DFT results

Task: estimate the r2SCAN+rVV10 result for Cs4Th2(P2S6)3 (space group P-1).
Answer: second-order elastic constant C11 33.3 GPa, second-order elastic constant C12 13.9 GPa, second-order elastic constant C13 12.1 GPa, second-order elastic constant C22 46.3 GPa, second-order elastic constant C23 10.2 GPa and second-order elastic constant C33 32.3 GPa